First-principles data

r2SCAN meta-GGA predicts that Sr$_{3}$C$_{3}$H$_{2}$ (Cmcm, no. 63) has an energy above the convex hull of 0.0 meV/atom, an E$_{coh}$ per atom of 4.47 eV/atom and a density of 3.40 g cm⁻³. r2SCAN+U gives MgFe$_{2}$(PO$_{4}$)$_{2}$ (C2/c, no. 15) an average Mg Bader charge of 1.79 e, an average Fe Bader charge of 1.51 e, an average P Bader charge of 3.88 e and an average O Bader charge of -1.57 e. r2SCAN meta-GGA gives La$_{2}$ZnSn (Fm$\bar{3}$m, no. 225) a bulk modulus B$_{0}$ of 54 GPa. r2SCAN meta-GGA predicts that ordered CaSn$_{0.5}$Ge$_{0.5}$ (P2$_{1}$/m, no. 11) has an absorptive part of the interband relative permittivity at 0.5 eV of 3.6, an absorptive part of the interband relative permittivity at 0.75 eV of 5.0, an absorptive part of the interband relative permittivity at 1 eV of 6.2, an absorptive part of the interband relative permittivity at 1.25 eV of 3.7, an absorptive part of the interband relative permittivity at 1.5 eV of 6.5 and an absorptive part of the interband relative permittivity at 2 eV of 11. r2SCAN meta-GGA predicts that CrVS$_{3}$ (P2$_{1}$/m, no. 11) has a 3d orbital population per Cr atom (occupied states) of 4.7, an occupied Cr 3d band center relative to the valence band maximum of -2.86 eV, a 3d orbital population per V atom (occupied states) of 3.7, an occupied V 3d band center relative to the valence band maximum of -2.17 eV, a 3p orbital population per S atom (occupied states) of 4.6 and an occupied S 3p band center relative to the valence band maximum of -3.67 eV. r2SCAN+rVV10 gives C$_{6}$H$_{24}$B$_{2}$CrN$_{2}$ (C2/c, no. 15) a H–C nearest-neighbor distance of 1.09 Å, a H–B nearest-neighbor distance of 1.21 Å, a N–C nearest-neighbor distance of 1.48 Å and a H–Cr nearest-neighbor distance of 1.89 Å. r2SCAN meta-GGA predicts that Ta3Cr2Ru (P4/mmm) has a magnitude of e²qQ/h at the Ru site of 37.0 MHz and a highest Ru NQR frequency of 11.1 MHz. r2SCAN+rVV10 shifted to the HSE06 gap predicts that C$_{16}$H$_{14}$Cl$_{2}$N$_{4}$OZn (P$\bar{1}$, no. 2) has a principal refractive index at 589 nm (22° from b) of 1.74, a refractive index at 589 nm at 10° to the c axis of 1.78 and a refractive index at 589 nm in a direction 39° from the a axis of 1.82. r2SCAN meta-GGA predicts that Y$_{3}$Pt$_{2}$Al$_{9}$ (Immm, no. 71) has a free-carrier plasma frequency of 3.75 eV, an rms band velocity at the Fermi level of 5.53 ×10⁵ m/s, a resistivity–mean free path product (ρλ) of 20.5 ×10⁻¹⁶ Ω m², a minimum unscreened plasma frequency of 2.68 eV, a maximum plasma energy ħω_p of 4.27 eV and a ρ$_{0λ}$ along the best axis of 15.9 ×10⁻¹⁶ Ω m². r2SCAN+rVV10 gives La$_{4}$BiSbTe$_{2}$ (P2/m, no. 10) an elastic tensor component C$_{11}$ of 95.7 GPa, an elastic tensor component C$_{12}$ of 29.6 GPa, an elastic tensor component C$_{13}$ of 45.5 GPa, an elastic tensor component C$_{22}$ of 98.4 GPa, an elastic tensor component C$_{23}$ of 46.3 GPa and an elastic tensor component C$_{33}$ of 81.6 GPa. r2SCAN+U gives CsBe$_{2}$VF$_{8}$ (R$\bar{3}$, no. 148) a 5p orbital population per Cs atom (occupied states) of 5.9, an occupied Cs 5p band center relative to the valence band maximum of -6.03 eV, a 3d orbital population per V atom (occupied states) of 2.9, an occupied V 3d band center relative to the valence band maximum of -2.21 eV, a 2p orbital population per F atom (occupied states) of 5.6 and an occupied F 2p band center relative to the valence band maximum of -4.38 eV. r2SCAN meta-GGA predicts that KNaAgF6 (C2) has a formation energy from the elements of -1.95 eV/atom. r2SCAN meta-GGA predicts that La$_{2}$Mo$_{3}$O$_{12}$ (C2/c, no. 15) has a bulk modulus B$_{0}$ of 59 GPa. r2SCAN meta-GGA gives YAg$_{5}$Al$_{2}$ (Immm, no. 71) an Ag–Al nearest-neighbor distance of 2.57 Å and an Y–Al nearest-neighbor distance of 3.19 Å. r2SCAN+rVV10 predicts that K$_{3}$Tl$_{3}$HgBr$_{8}$ (R$\bar{3}$m, no. 166) has a m$_{e}$* (∥ ab) of 0.97 m_0 and an electron effective mass m$_{e}$* along the c direction of 1.3 m_0. r2SCAN meta-GGA predicts that Nb$_{2}$W (Fmmm, no. 69) has a formation energy from the elements of -0.02 eV/atom. r2SCAN meta-GGA gives Hf6Ni16Ge7 (Fm-3m) an absorptive part of the interband relative permittivity at 0.5 eV of 110, an absorptive part of the interband relative permittivity at 0.75 eV of 61, an absorptive part of the interband relative permittivity at 1 eV of 39, an absorptive part of the interband relative permittivity at 1.25 eV of 22, an absorptive part of the interband relative permittivity at 1.5 eV of 18 and an absorptive part of the interband relative permittivity at 2 eV of 23. r2SCAN meta-GGA predicts that ZrTi6Mo2 (P-3m1) has an absorptive part of the interband relative permittivity at 0.5 eV of 107, an absorptive part of the interband relative permittivity at 0.75 eV of 80, an absorptive part of the interband relative permittivity at 1 eV of 58, an absorptive part of the interband relative permittivity at 1.25 eV of 46, an absorptive part of the interband relative permittivity at 1.5 eV of 31 and an absorptive part of the interband relative permittivity at 2 eV of 18. r2SCAN meta-GGA predicts that CuMg30AlO32 (P4/mmm) has an Al–O nearest-neighbor distance of 1.96 Å, a Mg–O nearest-neighbor distance of 1.97 Å and a Cu–O nearest-neighbor distance of 2.20 Å. r2SCAN shifted to the HSE06 gap gives K3SbBr2F6 (C2/m) an energy at which direct absorption first reaches 1 per micrometre of 4.14 eV, a calculated absorption threshold measured from the band-gap energy of 0.41 eV, an energy at which direct absorption first reaches 10 per micrometre of 6.65 eV, an absorption coefficient at 589 nm from direct transitions of 0.00 per μm and an ideal solar cell efficiency η (thickness L = 0.5 μm, direct absorption) of 0.2 %. r2SCAN+rVV10 predicts that C$_{19}$H$_{17}$ClO (P2$_{1}$, no. 4) has an electron effective mass m$_{e}$* along the b direction of 14 m_0, an electron effective mass at 13° from the c axis of 25 m_0 and a m$_{n}$* at 13° to the bc-plane normal of 43 m_0. r2SCAN+rVV10 shifted to the HSE06 gap gives BaSrTiS$_{4}$ (P2$_{1}$/m, no. 11) an energy at which direct absorption first reaches 1 per micrometre of 3.27 eV, a calculated absorption threshold measured from the band-gap energy of 0.14 eV, an energy at which direct absorption first reaches 10 per micrometre of 3.54 eV, an absorption coefficient at 589 nm from direct transitions of 0.00 per μm and an ideal solar cell efficiency η (thickness L = 0.5 μm, direct absorption) of 2.4 %. r2SCAN meta-GGA gives Pb$_{3}$O$_{4}$ (Pbam, no. 55) a m$_{e}$* of 0.62 m_0. r2SCAN meta-GGA gives LaPO (Cmcm, no. 63) a color coordinate L* of 55, an a* of 25, a b* of -5 and a CIELAB chroma C* of 26.